{"formula": "In₅GaP₃As₃", "sg": "Pmm2", "case": "phosphorus-site nitrogen (N_P) (site 3 of 3), 1 in 6", "xc": "PBEsol", "theoretical energy of the lowest unoccupied state relative to the highest occupied state [eV]": 0.000}
{"formula": "La₈Ge₅Bi", "sg": "I4̄", "xc": "HSE06", "density of states within about 0.4 eV of the Fermi energy [states/eV per atom]": 0.507}
{"formula": "CdCl2-type nickel dioxide", "case": "nanosheet, 4 layers", "xc": "HSE06+D3", "cleavage energy [J m-2]": 0.3}
{"formula": "HfNb2Cr2N5", "sg": "R3m", "case": "Fe substituting for Cr (site 1 of 2), 1 in 8", "xc": "r2SCAN", "cell parameter a [Å]": 3.079, "length of lattice vector c [Å]": 37.67, "average nearest-neighbor distance at the 6-coordinate dopant site [Å]": 2.197, "volumetric strain based on volume per atom [%]": 0.811}
{"formula": "Sc2Pd2Ag", "sg": "P4/mbm", "case": "neutral Sc-on-Ag antisite, 30-atom cell", "xc": "r2SCAN", "mean radial shift ⟨Δr⟩ of the defect's first neighbours (negative if inward) [Å]": 0.043, "largest host-atom relaxation distance [Å]": 0.241}
{"formula": "Pt6Pd4Si5", "sg": "C2", "case": "Ni substituting for Pt (site 5 of 6), 1 in 12", "xc": "r2SCAN", "density of states within about 0.4 eV of the Fermi energy [states/eV per atom]": 0.347}
{"formula": "CoNiCu₂", "sg": "P3m1", "case": "cobalt-site palladium (Pd_Co), 25% Pd", "xc": "optB88-vdW", "density of states within about 0.4 eV of the Fermi energy [states/eV per atom]": 0.885, "near-E_F spin polarization [%]": -53.08, "net magnetic moment of the simulation cell (spin only) [Bohr magnetons]": 6.415, "maximum site-projected spin moment [Bohr magnetons]": 1.555}
{"formula": "Fr₂AgBiI₆", "sg": "Fm3̄m", "case": "bismuth-site lead (Pb_Bi), 1 in 4", "xc": "r2SCAN", "cell parameter a [Å]": 12.16, "average nearest-neighbor distance at the 6-coordinate dopant site [Å]": 3.154, "volumetric strain based on volume per atom [%]": -0.351}
{"formula": "fergusonite gadolinium niobate", "case": "niobium-site sodium (Na_Nb), 1 in 4", "xc": "r2SCAN", "remark": "doubtful: the cell isn't fully relaxed", "net magnetic moment of the simulation cell (spin only) [Bohr magnetons]": 24, "maximum site-projected spin moment [Bohr magnetons]": 6.922}
{"formula": "hcp aluminum", "sg": "P6₃/mmc", "case": "substitutional arsenic dopant (As_Al), 1 in 36", "xc": "r²SCAN-L", "density of states within about 0.4 eV of the Fermi energy [states/eV per atom]": 0.417}
{"formula": "Sc₅CoAg₄(110)", "sg": "P4/mmm", "case": "4.6 Å film", "xc": "r2SCAN", "electron work function [eV]": 3.5}
{"formula": "NaLi₇", "sg": "Im3̄m", "xc": "AM05", "cell volume per atom [Å^3/atom]": 23}